DFT results

Sr4ZnS5 (I4/mmm) / WC / harmonic average of the effective mass of holes over crystal directions: 0.793 m_e